According to r2SCAN, Zn at the Σ5(001) twist GB in fcc Ir (taking the place of iridium atoms, 2.71 solute atoms per square nanometre) has a d_min(Zn-Ir) of 2.77 Å, a Q_Bader of solute Zn of 0.69 e and an extra boundary-normal displacement of the grains compared with the clean boundary (positive = expansion) of 0.00 Å.